DFT results

- bixbyite In2O3, substitutional Cu impurity at the In site (Cu_In), charge +1, spin 3/2, on the In site with 6 O at a mean 2.18 Å, about C1 symmetry, nucleus: In with 5 O at 2.09 to 2.18 Å, 3.49 Å from the atom with the most spin: DD-PBE0 on HSE06 geometries (remark: the ground state is unsure) NQCC of ¹¹⁵In -143 MHz, spin-up minus spin-down electron count in the atom's Voronoi cell -0.007 electrons
- InGaZnO4 in P2/m, Hf–vacancy defect pair (Hf_In–Va_In), Ga and Zn ordered in rows, charge -1, spin 1/2, on the In site with 6 O at a mean 2.19 Å and the In site with 6 O at a mean 2.19 Å, about C1 symmetry, nucleus: In with 6 O at 2.09 to 2.27 Å, 2.23 Å from the atom with the most spin: PBEsol on HSE06 geometries NQCC of ¹¹⁵In 136 MHz, spin-up minus spin-down electron count in the atom's Voronoi cell -0.004 electrons